| compound | symmetry | system | method | remark | result |
|---|---|---|---|---|---|
| GeS$_2$ | C2/m | $\mathrm{Al_{Ge}}$ center, 1 out of 12 | rev-vdW-DF2 | doubtful: the moment doesn't fit the electron count, so bands are partly filled on this k-mesh | total spin magnetic moment of the cell 0.889 μ_B; largest local magnetic moment (spin contribution) 0.090 μ_B |
| Ga$_4$TeSe$_2$S | P3m1 | $\mathrm{V_{Te}}^{0}$ center, 32-atom supercell, referenced to the pure elements | r2SCAN+D3(BJ) | doubtful | defect formation energy 1.99 eV |
| bcc Fe(001) surface | - | t$_{film}$ = 4.2 Å | DFT (PBE) | - | mean NN distance 2.456 angstrom; film thickness t from the outermost nuclear positions 2.824 angstrom; minimum distance between any two atoms 2.456 angstrom |
| TiSi | Cmmm | $\mathrm{Hf_{Ti}}$ center, 1 out of 16 | BLYP | - | electronic density of states near the Fermi level (within about 0.4 eV) 0.581 states/eV per atom |